Task: estimate the r²SCAN+rVV10 result for the (430) surface of dimorphite (As4S3) [Pnma].
Answer: surface energy 0.16 J/m2

In the lab, Ca2Mg5Si8O22F2 (C2/m) shows a density of 3.018 g/cm³ (fluor-tremolite, X-ray).
Q: What does r²SCAN give for Ca2Mg5Si8O22F2 [C2/m, No. 12]?
A: The density is 3.01 g/cm³, the energy above competing phases is -11 meV/atom and the cohesive energy is 6.13 eV/atom.

When NbH2 (Fm-3m) is measured, the cohesive energy is 4.13 eV per atom.
Q: What does r²SCAN give for fluorite-type NbH2?
A: The density is 6.71 g/cm³, the energy above competing phases is -31 meV/atom, the cohesive energy is 3.97 eV/atom and the states at Fermi level is 0.31 per eV per atom.

Q: What does r²SCAN give for BaLa2H7 [I4/mmm, No. 139]?
A: The formation energy is -0.67 eV/atom.

Q: What does r²SCAN give for FeB2 [Pnma, No. 62]?
A: The shear modulus is 255 GPa and the Young's modulus is 608 GPa.

Q: What does derived from the RPA on the volume (on r²SCAN's orbitals) give for SrBe3O4 [P-62c]?
A: The density by the RPA is 3.65 g/cm³.

Task: estimate the derived from diffusion Monte Carlo on cohesion (with LDA's fixed nodes) and from the RPA on formation and cohesion (on r²SCAN's orbitals) result for CaSbS2Br [C2/m, No. 12].
Answer: shortfall of the RPA's cohesive energy 0.19 eV per atom

Q: What does the RPA on the volume (on r²SCAN's orbitals) give for SiN2 [Pa-3, No. 205]?
A: The volume by the RPA is 7.31 Å³ per atom.

Task: estimate the derived from r²SCAN and from the RPA on formation and cohesion (on r²SCAN's orbitals) result for Ca3Pt4Ge4 [Immm, No. 71].
Answer: excess of the RPA's formation energy over the functional's 0.09 eV per atom

Q: What does r²SCAN+U give for SrFe2O4 [P21/c]?
A: The largest atomic moment is 3.69 μB, the magnetisation is 0.00 T and the lead of parallel spins over the best other order is -272 meV per magnetic atom.

Q: What does r²SCAN give for Th2C2Se [C2/c, No. 15]?
A: The bulk modulus is 102 GPa.

Q: What does r²SCAN give for Mn4FeAl5 [P4/mmm, No. 123]?
A: The bulk modulus is 104 GPa.